Computed values

Crystal & System & Method & Remark & Result \\
\hline
RhCl3(ads) → RhCl2(ads) + Cl(ads) on Rh(111) at a Si precoverage of 9.9 nm⁻² & 1.01 nm² cell & RPBE//rev-vdW-DF2 & - & transition-state energy referenced to the vapour-phase reactant -5.12 eV \\
the reaction CH3CH2OH* → CH3CH2O* + H* on Ru(0001) precovered with 2.0 CH2CHCHCH2 per nm² & 1.02 nm² cell & rev-vdW-DF2 & this method missed its lab check on clean surfaces' barriers; any barrier to entering the layer is left out & transition-state energy referenced to the vapour-phase reactant -0.10 eV \\
CH3CH(CH3)OH* → CH3C(CH3)OH* + H* on Mo(110) precovered with 2.7 CH2CHCH2/nm² & 1.12 nm² cell & RPBE//rev-vdW-DF2 & - & transition-state energy referenced to the vapour-phase reactant 1.74 eV; ΔΔE_TS (covered − clean, each vs. gas phase) 0.77 eV \\
elementary step CH3CH2OH* → CH2CH2OH* + H* on the Ir(111) surface precovered by 2.5 Me-amd nm⁻² & 1.61 nm² cell, Me-amd: N,N'-dimethylacetamidinate & rev-vdW-DF2 & this method missed its lab check on clean surfaces' barriers; any barrier to entering the layer is left out & transition-state energy referenced to the vapour-phase reactant 0.24 eV \\